Computed values

At the r2SCAN level, CaV$_2$O$_4$ (P2$_1$/m, #11) shows a net magnetization of 0.00 μB per atom.